Simulation summary

| compound | symmetry | theory | enthalpy of mixing ΔH$_{mix}$ from the Cmcm end members MgAl$_2$O$_4$ and MgGa$_2$O$_4$ [meV atom⁻¹] |
|---|---|---|---|
| orthorhombic MgAlGaO$_4$ | Cmc2$_1$ | r2SCAN+rVV10 | 5.977 |